Computed values

tetragonal AgCu2SiSe4 in I-42m, no. 121 by DFT (r2SCAN) → Si–Se nearest-neighbor distance 2.30 Å, Cu–Se nearest-neighbor distance 2.40 Å, Ag–Se nearest-neighbor distance 2.62 Å
triclinic C10H7BF2N2O2 in P-1, no. 2 by r2SCAN+rVV10 → C–H nearest-neighbor distance 1.08 Å, C–N nearest-neighbor distance 1.30 Å, C–O nearest-neighbor distance 1.32 Å, B–F nearest-neighbor distance 1.38 Å
rhombohedral Sc3Fe7Al2 in R-3m, no. 166 by DFT (r2SCAN) → shortest Fe–Fe distance 2.45 Å, Fe–Al nearest-neighbor distance 2.49 Å, Sc–Fe nearest-neighbor distance 2.86 Å, Sc–Al nearest-neighbor distance 2.90 Å
rhombohedral Cs4Rb3KH8 in R-3m, no. 166 by r2SCAN+rVV10 → K–H nearest-neighbor distance 2.92 Å, Rb–H nearest-neighbor distance 2.97 Å, Cs–H nearest-neighbor distance 3.11 Å
tetragonal K3Mn2I2Cl5 in I4/mmm, no. 139 by r2SCAN+U+rVV10 → Mn–Cl nearest-neighbor distance 2.52 Å, Mn–I nearest-neighbor distance 2.86 Å, K–Cl nearest-neighbor distance 3.35 Å
orthorhombic Fe2Pt5Ge in Pbam, no. 55 by DFT (r2SCAN) → Pt–Ge nearest-neighbor distance 2.56 Å, Fe–Pt nearest-neighbor distance 2.66 Å
monoclinic C6H7NO2S in Pc, no. 7 by r2SCAN+rVV10 → H–N nearest-neighbor distance 1.02 Å, C–H nearest-neighbor distance 1.08 Å, shortest C–C distance 1.39 Å, O–S nearest-neighbor distance 1.44 Å
trigonal ScAl2Si2 in P-3m1, no. 164 by DFT (r2SCAN) → Al–Si nearest-neighbor distance 2.47 Å, Sc–Si nearest-neighbor distance 2.84 Å
monoclinic La6P3OS2 in C2/m, no. 12 by r2SCAN+rVV10 → La–O nearest-neighbor distance 2.76 Å, La–P nearest-neighbor distance 2.90 Å, La–S nearest-neighbor distance 2.93 Å
HfBeSi in P63/mmc by DFT (r2SCAN) → Be–Si nearest-neighbor distance 2.13 Å, Hf–Be nearest-neighbor distance 2.78 Å
monoclinic C7H6O5 in P2_1/c, no. 14 by r2SCAN+rVV10 → H–O nearest-neighbor distance 0.97 Å, C–H nearest-neighbor distance 1.08 Å, C–O nearest-neighbor distance 1.25 Å, shortest C–C distance 1.38 Å
monoclinic Fe2VTe3 in P2_1/m, no. 11 by r2SCAN+rVV10 → shortest Fe–Fe distance 2.41 Å, Fe–Te nearest-neighbor distance 2.55 Å, Fe–V nearest-neighbor distance 2.68 Å
Mn2CuZn6 in P6/mmm by DFT (r2SCAN) → shortest Zn–Zn distance 2.42 Å, shortest Cu–Cu distance 2.70 Å, shortest Mn–Mn distance 2.70 Å
RbPbMgCl6 in P-31c by r2SCAN+rVV10 → Mg–Cl nearest-neighbor distance 2.51 Å, Pb–Cl nearest-neighbor distance 2.71 Å, Rb–Cl nearest-neighbor distance 3.24 Å
monoclinic Tl3ErSc2Se6 in C2/m, no. 12 by r2SCAN+rVV10 → Sc–Se nearest-neighbor distance 2.72 Å, Er–Se nearest-neighbor distance 2.81 Å, Tl–Se nearest-neighbor distance 3.23 Å
CsPu3F9 in Amm2 by DFT (r2SCAN) → Pu–F nearest-neighbor distance 2.29 Å, Cs–F nearest-neighbor distance 3.21 Å
trigonal KInW2O8 in P-3m1, no. 164 by DFT (r2SCAN) → W–O nearest-neighbor distance 1.74 Å, In–O nearest-neighbor distance 2.13 Å, K–O nearest-neighbor distance 2.84 Å
monoclinic Na3LiPu2O6 in C2/m, no. 12 by DFT (r2SCAN) → Pu–O nearest-neighbor distance 2.21 Å, Li–O nearest-neighbor distance 2.34 Å, Na–O nearest-neighbor distance 2.39 Å
orthorhombic Ca2Zn3Ga in Fmmm, no. 69 by DFT (r2SCAN) → Zn–Ga nearest-neighbor distance 2.55 Å, Ca–Zn nearest-neighbor distance 3.17 Å
tetragonal SrCa2AuN in P4/mmm, no. 123 by DFT (r2SCAN) → Ca–N nearest-neighbor distance 2.39 Å, Sr–N nearest-neighbor distance 2.61 Å, Sr–Au nearest-neighbor distance 3.39 Å
orthorhombic Tl2CuCdCl5 in Cmc2_1, no. 36 by r2SCAN+rVV10 → Cu–Cl nearest-neighbor distance 2.23 Å, Cd–Cl nearest-neighbor distance 2.59 Å, Tl–Cl nearest-neighbor distance 3.06 Å
monoclinic Rb2KPbF8 in P2/m, no. 10 by DFT (r2SCAN) → shortest F–F distance 1.97 Å, Pb–F nearest-neighbor distance 2.07 Å, K–F nearest-neighbor distance 2.63 Å, Rb–F nearest-neighbor distance 2.71 Å
orthorhombic Au4ZnAl2 in Pbam, no. 55 by DFT (r2SCAN) → Au–Al nearest-neighbor distance 2.52 Å, Au–Zn nearest-neighbor distance 2.59 Å
SrBiO(BO3) in C2/m by DFT (r2SCAN) → B–O nearest-neighbor distance 1.37 Å, Bi–O nearest-neighbor distance 2.03 Å, Sr–O nearest-neighbor distance 2.65 Å